DFT-PBEsol run on cubic Br3CsPb (Pm-3m, #221), biaxial ε_∥ = +1.5%, (001) plane finished: effective mass of electrons = 0.19 mₑ
PET-OMat-S (machine-learned potential) run on L10 AgAu (P4/mmm), -1% uniaxial strain along [100] finished: strain-induced change in total energy = 0.348 meV/atom, uniaxial stress σ (positive in tension) = -0.690 GPa
DFT (LDA) run on Se2V, 2D sheet finished: vacuum work function = 5.27 eV
SevenNet-0 (machine-learned potential) run on tetragonal Cd2KLaO4 (P4/mmm, #123) finished: elastic modulus C44 = 10.54 GPa